DFT results

the dissociation of adsorbed SiH2Cl2 into adsorbed SiHCl2 and adsorbed H on the Si-terminated (011) surface of IrSi (b < a < c setting) precovered with 5.1 F per nm² (1.57 nm² cell) was studied in rev-vdW-DF2 (remark: this method missed its lab check on clean surfaces' barriers; it may split as it lands), where its reaction barrier measured from the adsorbed reactant equals 0.10 eV. the reaction Rh(CH2CHCHCH2)(Cp)* → Rh(CH2CHCHCH)(Cp)* + H* on Rh(111) precovered with 7.6 CO per nm² (1.57 nm² cell) was studied in rev-vdW-DF2 (remark: this method missed its lab check on clean surfaces' barriers; an adsorbate's ring lies on the surface, and has nearly left its metal; only an estimate, as no saddle converged), where its reaction barrier measured from the adsorbed reactant equals 0.98 eV. Within r2SCAN+rVV10//rev-vdW-DF2, the reaction Sc(N(CH3)2)2* → Sc(CH3NCH2)(N(CH3)2)* + H* on Sc/Si-terminated ScSi(010) (axes c < a < b) (remark: the same calculation in rev-vdW-DF2 missed its lab check; the barrier may be too low, as DFT didn't follow the whole path) is found to have a reaction barrier measured from the adsorbed reactant of 0.67 eV. the reaction SiH3Cl* → SiH3* + Cl* on Si-terminated PtSi(011) (axes b < a < c) precovered with 17.7 Pt per nm² (1.58 nm² cell) was studied in optB88-vdW//rev-vdW-DF2 (remark: the same calculation in rev-vdW-DF2 missed its lab check on clean surfaces' barriers; an adsorbed state may be short-lived; it may split as it lands; the path may rise further; only an estimate, as no saddle converged; further bonds break past the saddle; the top lies below the separated reactants or products), where its reaction barrier measured from the adsorbed reactant equals -0.01 eV.